When SrMoF6 (strontium molybdenum fluoride) [I4/m, No. 87] (uniaxially strained by +2% along [110]) is calculated with vdW-DF-C09, the DOS within ~0.2 eV of E_F is 0.947 states/eV per atom, the spin polarization near the Fermi level is 100 % and the largest single-site spin moment (m_max) is 1.618 μB. We ran r2SCAN on WB2 [R-3m] and found that its heat of formation is -0.3 eV per atom. When Au2InGaSe4 (gold indium gallium selenide) [I-4, No. 82] is calculated with HISS+SOC, the calculated band gap is 0.4 eV. We ran PET-MAD-S 1.6 (machine-learned potential) on GeTa3C3Sn [Amm2, No. 38] (remark: without LO-TO splitting) and found that its highest-frequency Γ mode without LO–TO splitting is 638 cm^-1. When LaAg3Si2 (lanthanum silver silicide) [Cmmm, No. 65] (fixed LaAg3Al2 cell) is calculated with PBEsol, the DOS within ~0.2 eV of E_F is 0.377 states/eV per atom, the ħω_p (directional average) is 5.228 eV and the directionally averaged resistivity–mean free path product is 14.09 10⁻¹⁶ Ω m². We ran PBEsol on Ti6Mo2Cu3Ni intermetallic [I4mm, No. 107] and found that its volume is 14 Å³/atom. We ran r²SCAN+rVV10 on Ta4NiIr7 intermetallic [C2/m, No. 12] and found that its volume is 15 Å³/atom. We ran HSE06 on hexagonal ZrO (uniaxially strained by +1.6% along [1-100]) and found that its DOS within ~0.2 eV of E_F is 0.021 states/eV per atom, its E(ε) − E(0) is 3.221 meV per atom and its uniaxial normal stress (compression negative) is 5.045 GPa. When Na3ReO4 (sodium rhenium oxide) [I-42m, No. 121] is calculated with r²SCAN+D3(BJ), the orientationally averaged effective hole mass (harmonic average) is 5.202 m0. When Al3AsSb2 [P3m1, No. 156] is calculated with r2SCAN, the lowest zone-center optical phonon frequency (negative if imaginary) is 50.48 cm^-1, the average lattice thermal conductivity at 300 K is 38.94 W m⁻¹ K⁻¹, the in-plane (⊥ c) lattice thermal conductivity at 300 K is 41.28 W m⁻¹ K⁻¹, the κ_ph ∥ c at 300 K is 34.26 W m⁻¹ K⁻¹ and the average κ_L at 300 K (isotopically pure) is 39.94 W m⁻¹ K⁻¹. We ran PBEsol on In2SSe2 [Imm2] (remark: doubtful) and found that its average electronic part of the relative permittivity is 7.832, its average lattice thermal conductivity at 300 K is 2.746 W m⁻¹ K⁻¹, its average κ_L at 300 K (isotopically pure) is 2.783 W m⁻¹ K⁻¹ and its n_∞ (orientational average) is 2.799. When MgCdZn2O4 (magnesium cadmium zinc oxide) [P3m1, No. 156] is calculated with r²SCAN+D3(BJ), the calculated minimum direct band gap is 0.856 eV.